DFT results

LDA on r²SCAN+rVV10 geometries gives a free-standing Hf₀.₅Zr₀.₅O₂ slab (parent phase: polar orthorhombic Pca21, orientation: (011), cation layers: 8) (c as the polar axis, Hf and Zr alternating plane by plane, 37 Å² slab cell carrying 1 added Cl⁻ on its positive face and the same number of added H⁺ on its negative face) (remark: not checked against measurements) a surface energy per unit area (mean of both faces, relative to the crystal and free HCl at 0 K) of 1.18 J/m², an excess energy over the bulk monoclinic (P21/c) polymorph and free HCl molecules at 0 K of 387.7 meV per cation and a parent-crystal ΔE vs. bulk monoclinic (P21/c) of 43.3 meV per cation.

HSE06 on r²SCAN+rVV10 geometries predicts that a freestanding HfO₂ membrane with (112) faces and 8 cation layers, derived from the tetragonal P42/nmc polymorph (each surface loses 1 O per 36 Å² cell and gains 2 F per O lost, hkl referred to a 3.6 × 3.6 × 5.2 Å cell) (remark: not checked against measurements; it may have no barrier to the lower form; only metastable) has a surface energy per unit area (mean of both faces, relative to the crystal and free HF and H2O at 0 K) of 0.18 J/m², a total energy referenced to the monoclinic (P21/c) bulk crystal and isolated HF and H₂O at T = 0 K of 207.3 meV per cation, an energy of the exchange reaction between the bare film and HF, evolving H₂O, per O replaced by 2 F (negative if exothermic) of -3.409 eV, an absolute electrostatic potential energy difference between the vacuum regions on either side of the slab of 0.02 eV and an IE shift vs. bare film (from bulk E_v, avg. of both faces) of 3.02 eV.